First-principles data

At the LAK with a full core hole on r2SCAN geometries level, the O atom (of those within 4 Å) whose 1s level changes most at an O vacancy (charge 0) in amorphous oxide with a metal composition of In:Ga:Zn = 1:3:2 (remark: such values missed their lab check; a learned potential made the glass; some sites include a lasting rearrangement of the glass) shows an O K-edge onset shift relative to the same atom without the defect, averaged over 32 sites of -0.20 eV, a minimum signed shift among 32 sites of the O K-edge NEXAFS onset from that of the same atom in the defect-free cell of -0.74 eV, a change in onset energy of an atom's O K-edge absorption on introducing the defect, highest of 32 sites of 0.36 eV, a 1σ scatter of the energy shift of the O K-edge XAS onset over 32 sites of 0.34 eV, an O K-edge XANES onset energy shift with respect to the same atom in the defect-free host, averaged over the 10 sites where the absorber is bonded to 2 Ga and 1 Zn of -0.12 eV and an O K-edge XANES onset energy shift with respect to the same atom in the defect-free host, averaged over the 5 sites where the absorber is bonded to 1 Ga and 3 Zn of -0.08 eV. At the ωB97X-D3(BJ) level, an intermediate in the gas-phase exchange of ligands between ScBr3 and SiH2Cl2 to give ScHBr2 and SiHBrCl2 (singlet, with both the old and the new bonds) shows a r(Si–Br) for the bond made in the reaction of 2.37 Å and a Si-Br MBO (bond formed on reaction) of 0.81. According to RPBE, a regular Ge-Ge bond near the GeO2/Ge(001) interface (model 2) (0.0 Å into the Ge from interface 1, total charge 0, reaction: Ge-Ge + HF → Ge-F + H-Ge) (remark: one path at one site in one model; may include a change elsewhere in the stack; not checked against measurements) has an Ea,fwd of 1.76 eV. According to RPBE on r2SCAN geometries, niobium at a substitutional site (Nb_W) in cubic W (space group Pm-3n, #223) (the lowest of the inequivalent sites) (remark: not checked against measurements) has a solution energy of Nb relative to bulk Nb of -0.13 eV.